Q: What does r²SCAN give for polar orthorhombic (Pca21) HfO2 with Y on 6.25% of the cation sites and V on 6.25% of the cation sites (stress-free, one quasi-random Hf28Y2V2O64 cell, single domain, axis 1 the long one and 3 along the polarization as counted from fluorite) (remark: not checked against measurements)?
A: The d31 is -13.6 pm/V, the d32 is -2.8 pm/V, the d15 is -11.9 pm/V and the d24 is 8.9 pm/V.

Task: estimate the r²SCAN result for wurtzite Al0.67Sc0.33N with Ca on 8.33% of the cation sites and Ti on 8.33% of the cation sites (stress-free, one quasi-random Al24Sc16Ti4Ca4N48 cell, single domain) (remark: the same calculation in r2SCAN+rVV10 missed its lab check; uncertain, as one strain is very soft).
Answer: d31 -12.5 pm/V and d15 -2.0 pm/V